Computed values

DFT (r2SCAN) predicts that the (100) surface plane of Ga<sub>2</sub>ZnMgSr in I-4m2 (4.4 Å thick) (remark: doubtful) has a density of electronic states g(E) within roughly 0.2 eV on either side of the Fermi level of 0.398 states/eV per atom.
r2SCAN+D3(BJ) gives Mo<sub>5</sub>S<sub>7</sub>SeTe<sub>2</sub> in Cm a computed E<sub>g</sub> of 0.90 eV.